Computed values

Si-Si bond oxidation by H2O2 in water (silicon cluster model Si(SiH3)F2-SiH3), 1 further explicit water, etchant at 1 mol/L, an alternative to the lowest path found, one-step oxidation / r2SCAN-D4/SMD//B3LYP-D4 (remark: this method missed its lab check) / Gibbs free energy of activation ΔG‡ at 25 °C for the greatest climb from the reactants or any previously reached minimum 56.0 kJ mol⁻¹
the aqueous cleavage of the Si-O bond of Si(OSiH3)3-OH (a cluster model of SiO2) by water (helped by NH4⁺), 3 further explicit waters, etchant at 1 mol/L, associative path / r2SCAN-D4/SMD//B3LYP-D4 (remark: this method missed its lab check) / Gibbs free energy of activation ΔG‡ at 25 °C for the greatest climb from the reactants or any previously reached minimum 77.3 kJ mol⁻¹ / per-bond log10 TST rate (rate in s⁻¹) for 1 M etchant at T = 25 °C -0.8
Si–Si bond of the Si cluster SiH2F–SiH3 oxidized by aqueous H2O2 in the presence of F⁻, 3 further explicit waters, etchant at 1 mol/L, its parts already together, multistep oxidation / ωB97M-V/C-PCM//B3LYP-D4 (remark: this method missed its lab check) / maximum Gibbs energy rise from the reactants or any on- or off-path minimum to a later transition state at 25 °C 50.2 kJ mol⁻¹ / log10 of the per-bond transition state theory rate in s⁻¹ at 25 °C with 1 M preformed etchant complex 4.0
aqueous cleavage of the Si-F bond of Si(SiH3)3-F (a cluster model of silicon after a halogen's etch) by HO2⁻ (keeping its O-O bond), 3 further explicit waters, etchant at 1 mol/L, an alternative to the lowest path found, associative path / ωB97M-V/C-PCM//B3LYP-D4 (remark: this method missed its lab check; rough, as a constrained structure stands in for a saddle) / Gibbs free energy of activation ΔG‡ at 25 °C for the greatest climb from the reactants or any previously reached minimum 39.3 kJ mol⁻¹
the aqueous cleavage of the Si-Si bond of Si(SiH3)F2-SiH3 (a cluster model of silicon) by OH⁻, 4 further explicit waters, etchant at 1 mol/L, associative path / LC-ωPBE-D3(BJ)/SMD//B3LYP-D4 (remark: this method missed its lab check) / Gibbs free energy of activation ΔG‡ at 25 °C for the greatest climb from the reactants or any previously reached minimum 58.9 kJ mol⁻¹ / per-bond log10 TST rate (rate in s⁻¹) for 1 M etchant at T = 25 °C 2.5
Ge-Si bond oxidation by H2O2 + HF in water (SiGe, cluster model GeH(OH)2-SiH3), 3 further explicit waters, etchant at 1 mol/L, its parts already together, multistep oxidation / ωB97M-V/SMD//B3LYP-D4 (remark: this method missed its lab check; B3LYP-D4 and ωB97M-V disagree, so the saddle may be misplaced; ωB97M-V's barriers for Ge and SiGe are far above those from measured etch rates) / Gibbs free energy of activation ΔG‡ at 25 °C for the greatest climb from the reactants or any previously reached minimum 79.3 kJ mol⁻¹ / log10 of the per-bond transition state theory rate in s⁻¹ at 25 °C with 1 M preformed etchant complex -1.1
the aqueous oxidation of the Si-H bond of SiH(SiH3)(OH)-H (a cluster model of silicon) by HO2⁻, 3 further explicit waters, etchant at 1 mol/L, multistep oxidation / r2SCAN-D4/SMD//B3LYP-D4 (remark: this method missed its lab check) / Gibbs free energy of activation ΔG‡ at 25 °C for the greatest climb from the reactants or any previously reached minimum 31.2 kJ mol⁻¹ / per-bond log10 TST rate (rate in s⁻¹) for 1 M etchant at T = 25 °C 7.3
Ge(OH)F2-OSiH3 + H3O⁺ acid hydrolysis reaction (aqueous, Ge-O cleavage, SiGe oxide cluster model), 3 further explicit waters, etchant at 1 mol/L, associative path / PBE0-D3(BJ)/SMD//B3LYP-D4 (remark: this method missed its lab check; probably too high, as the hydronium must stay beside the bond) / Gibbs free energy of activation ΔG‡ at 25 °C for the greatest climb from the reactants or any previously reached minimum 48.7 kJ mol⁻¹ / per-bond log10 TST rate (rate in s⁻¹) for 1 M etchant at T = 25 °C 4.3
acidic W–O hydrolysis (cluster: WO2(OH)-OWO2OH, model for: WO3, etchant: aq. H3O⁺), 6 further explicit waters, etchant at 1 mol/L, hydrolysis / PBE0-D3(BJ)/SMD//B3LYP-D4 (remark: this method missed its lab check; the metal has fewer neighbors than in many solids, so may react far more easily than its film; the metal may hold too few waters; ωB97M-V's barriers on metals are below measured ones; forms with a further bridge, which can be much lower, were left out) / Gibbs free energy of activation ΔG‡ at 25 °C for the greatest climb from the reactants or any previously reached minimum 50.6 kJ mol⁻¹ / per-bond log10 TST rate (rate in s⁻¹) for 1 M etchant at T = 25 °C 3.9
aqueous-phase HF2⁻ attack cleaving the Ti–N linkage of the TiF3-NHTi(OH)3 cluster representing an oxidized titanium nitride surface, 3 further explicit waters, etchant at 1 mol/L, a path on which the metal first binds the new group / LC-ωPBE-D3(BJ)/SMD//B3LYP-D4 (remark: this method missed its lab check; the metal has fewer neighbors than in many solids, so may react far more easily than its film; the metal may hold too few waters; ωB97M-V's barriers on metals are below measured ones; forms with a further bridge, which can be much lower, were left out) / Gibbs free energy of activation ΔG‡ at 25 °C for the greatest climb from the reactants or any previously reached minimum 57.4 kJ mol⁻¹ / per-bond log10 TST rate (rate in s⁻¹) for 1 M etchant at T = 25 °C 2.7
the aqueous cleavage of the Si-H bond of SiH(GeH3)2-H (a cluster model of SiGe) by NH2O⁻, 3 further explicit waters, etchant at 1 mol/L, associative path / r2SCAN-D4/SMD//B3LYP-D4 (remark: this method missed its lab check) / Gibbs free energy of activation ΔG‡ at 25 °C for the greatest climb from the reactants or any previously reached minimum 64.9 kJ mol⁻¹ / per-bond log10 TST rate (rate in s⁻¹) for 1 M etchant at T = 25 °C 1.4
wet-chemical oxidation by H2O2 with added F⁻ of the Si-C bond of Si(OH)2F-CH2SiH3, a molecular cluster representing SiC or SiCO, in water, 3 further explicit waters, etchant at 1 mol/L, its parts already together, multistep oxidation / r2SCAN-D4/SMD//B3LYP-D4 (remark: this method missed its lab check) / Gibbs free energy of activation ΔG‡ at 25 °C for the greatest climb from the reactants or any previously reached minimum 83.5 kJ mol⁻¹ / log10 of the per-bond transition state theory rate in s⁻¹ at 25 °C with 1 M preformed etchant complex -1.8